| Compound | Space group | System | Theory | Result |
|---|---|---|---|---|
| Na2Ti6O13 | #2 | antimony-for-titanium substitution (site 2 of 3), 1/12 substitution | r2SCAN meta-GGA | lattice constant a 3.750 Å; lattice constant b 7.801 Å; lattice constant c 9.251 Å; mean distance from the doped site to its 6 nearest neighbours 2.004 Å; change in volume per atom 1.465 % |
| CdHg2S3 | #5 | zinc-for-mercury substitution, 1/8 substitution | r2SCAN+D3(BJ) | lattice constant a 6.894 Å; lattice constant b 4.123 Å; lattice constant c 9.713 Å; mean distance from the doped site to its 2 nearest neighbours 2.290 Å; change in volume per atom -2.443 % |
| HfMnPd6 | P63/mmc | Cr substituting for Mn, 25% Cr | DFT (PBEsol) | lattice constant a 5.539 Å; lattice constant c 8.991 Å; mean distance from the doped site to its 12 nearest neighbours 2.759 Å; change in volume per atom -0.109 % |
| CuHfNS | #166 | selenium-for-sulfur substitution, 1/8 substitution | r2SCAN meta-GGA | lattice constant a 3.641 Å; lattice constant c 29.59 Å; mean distance from the doped site to its 4 nearest neighbours 2.456 Å; change in volume per atom 1.032 % |
| FeSeO | #14 | - | DFT (PBEsol) | lattice constant a 5.289 Å; lattice constant b 5.153 Å; lattice constant c 5.302 Å; density 7.177 g/cm³; mean distance to the nearest neighbour 1.993 Å; β of the conventional cell 105.0 ° |
| Y3In3ZrTe8 | #166 | - | r2SCAN meta-GGA | lattice constant a 8.667 Å; lattice constant c 24.14 Å |
| BaSrMg2Co2Ga4 | #123 | - | r2SCAN meta-GGA | lattice constant a 4.661 Å; lattice constant c 9.687 Å; density 5.288 g/cm³; mean distance to the nearest neighbour 2.542 Å; mean distance from Ba to its 12 nearest neighbours 3.358 Å |
| YRhAl5 | #123 | cadmium-for-aluminum substitution (12-fold site), doped with 10% cadmium | r2SCAN meta-GGA | lattice constant a 4.307 Å; lattice constant c 6.904 Å; mean distance from the doped site to its 12 nearest neighbours 3.044 Å; change in volume per atom 1.866 % |
| MgHgCdTe3 | P3m1 | Cu substituting for Cd (site 2 of 2), 16.7% Cu | r2SCAN meta-GGA | lattice constant a 4.590 Å; lattice constant c 22.48 Å; mean distance from the doped site to its 4 nearest neighbours 2.596 Å; change in volume per atom -2.005 % |
| Hf3TiN4 | #65 | zirconium-for-hafnium substitution (site 2 of 2), doped with 8.33% zirconium | r2SCAN meta-GGA | lattice constant a 6.303 Å; lattice constant b 8.924 Å; lattice constant c 3.158 Å; mean distance from the doped site to its 6 nearest neighbours 2.288 Å; change in volume per atom 0.254 % |
| alpha-Pt2Si | - | zinc-for-platinum substitution, doped with 6.25% zinc | r2SCAN meta-GGA | lattice constant a 3.933 Å; lattice constant c 6.005 Å; mean distance from the doped site to its 10 nearest neighbours 2.696 Å; change in volume per atom 0.225 % |
| Ba2Ag3GaAl4 | #115 | - | r2SCAN meta-GGA | lattice constant a 4.585 Å; lattice constant c 11.17 Å |